DFT results

LAK on r²SCAN geometries gives a Ga atom (bonded to 5 O; 3.56 Å from the defect) at an O vacancy (charge +2; the missing O was bonded to 1 In, 1 Ga and 2 Zn; nearest metals Ga at 2.0 Å, Zn at 2.1 Å, Zn at 2.2 Å, In at 2.4 Å and Ga at 3.5 Å) in InGaZnO4 in the amorphous state (remark: such values missed their lab check; a learned potential made the glass) a ⁷¹Ga quadrupole coupling constant (C_Q) of -17.3 MHz.